Simulation summary

HISS + transition-state theory with r²SCAN prefactors predicts that interstitial Cl in amorphous Ga2O3 (mean over sites) (remark: a learned potential made the glass; not checked against measurements; a lower hop is often missed; one hop doesn't show how mobile it is) has a log10 k_hop for Cl relocating by its lowest-barrier hop, k in s⁻¹, q = -1, 100 °C of -13.4, a log10 k_hop for Cl relocating by its lowest-barrier hop, k in s⁻¹, q = -1, 250 °C of -5.8 and a log10 k_hop for Cl relocating by its lowest-barrier hop, k in s⁻¹, q = -1, 400 °C of -1.7.
DD-PBE0 + transition-state theory with r²SCAN prefactors gives H_i in a-In-Sn-Zn-O (In:Sn:Zn = 1:1:1) (averaged over sites) (remark: a learned potential made the glass; not checked against measurements; only 5 of 18 sites gave a value; a larger cell would probably lower r2SCAN's barrier at some sites) a log₁₀ Γ (Γ in s⁻¹), minimum-barrier hop from metal-bonded H to hydroxyl, charge -1, T = 100 °C of 5.2, a log₁₀ Γ (Γ in s⁻¹), minimum-barrier hop from metal-bonded H to hydroxyl, charge -1, T = 250 °C of 7.4 and a log₁₀ Γ (Γ in s⁻¹), minimum-barrier hop from metal-bonded H to hydroxyl, charge -1, T = 400 °C of 8.7.
r²SCAN + transition-state theory gives an O vacancy holding two H in amorphous InGaZnO4 (cooled at 270 K/ps) (mean over sites) (remark: a learned potential made the glass; not checked against measurements; in r2SCAN it would probably ionise first at some sites) a log₁₀ Γ (Γ in s⁻¹), minimum-barrier H hop between metal sites, charge 0, T = 100 °C of 0.8.
HSE06 + transition-state theory with r²SCAN prefactors gives interstitial H in amorphous Sn-Zn oxide (Sn:Zn = 1:1) (mean over sites) (remark: a learned potential made the glass; not checked against measurements) a base-10 logarithm of the transition-state-theory rate (per second) of the lowest-barrier proton migration step to another O, q = +1, 100 °C of 5.0, a base-10 logarithm of the transition-state-theory rate (per second) of the lowest-barrier proton migration step to another O, q = +1, 250 °C of 7.3 and a base-10 logarithm of the transition-state-theory rate (per second) of the lowest-barrier proton migration step to another O, q = +1, 400 °C of 8.6.
DD-PBE0 + transition-state theory with r²SCAN prefactors gives an H interstitial in amorphous In-Ga-Sn-Zn-O with atomic ratio In:Ga:Sn:Zn = 2:1:1:2 (averaged over sites) (remark: a learned potential made the glass; not checked against measurements; in r2SCAN it would probably ionise first at some sites) a log₁₀ Γ (Γ in s⁻¹), minimum-barrier H hop between metal sites, charge -1, T = 100 °C of 0.3, a log₁₀ Γ (Γ in s⁻¹), minimum-barrier H hop between metal sites, charge -1, T = 250 °C of 4.0 and a log₁₀ Γ (Γ in s⁻¹), minimum-barrier H hop between metal sites, charge -1, T = 400 °C of 6.1.
HISS + transition-state theory with r²SCAN prefactors gives interstitial H in amorphous In-Sn oxide (In:Sn = 1:1) (mean over sites) (remark: a learned potential made the glass; not checked against measurements) a base-10 logarithm of the transition-state-theory rate (per second) of the lowest-barrier proton migration step to another O, q = +1, 100 °C of 2.7, a base-10 logarithm of the transition-state-theory rate (per second) of the lowest-barrier proton migration step to another O, q = +1, 250 °C of 5.7 and a base-10 logarithm of the transition-state-theory rate (per second) of the lowest-barrier proton migration step to another O, q = +1, 400 °C of 7.4.
DD-PBE0 + transition-state theory with r²SCAN prefactors predicts that the Cl dopant at the O site of amorphous Ga-Zn-O with cation ratio Ga:Zn = 1:2 (averaged over sites) (remark: a learned potential made the glass; not checked against measurements; a lower hop is often missed; one hop doesn't show how mobile it is) has a log10 k_hop for Cl relocating by its lowest-barrier hop, k in s⁻¹, q = +1, 100 °C of -12.3, a log10 k_hop for Cl relocating by its lowest-barrier hop, k in s⁻¹, q = +1, 250 °C of -4.9 and a log10 k_hop for Cl relocating by its lowest-barrier hop, k in s⁻¹, q = +1, 400 °C of -0.8.
HISS + transition-state theory with r²SCAN prefactors predicts that molecular H2 trapped interstitially in an amorphous In/Ga/Zn oxide, In:Ga:Zn = 4:2:3 (void-adjacent site average) (remark: a learned potential made the glass; not checked against measurements) has a log10 of the lowest-barrier hop rate per second for H2 migration, charge 0, at 100 °C of -6.0, a log10 of the lowest-barrier hop rate per second for H2 migration, charge 0, at 250 °C of -0.7 and a log10 of the lowest-barrier hop rate per second for H2 migration, charge 0, at 400 °C of 2.2.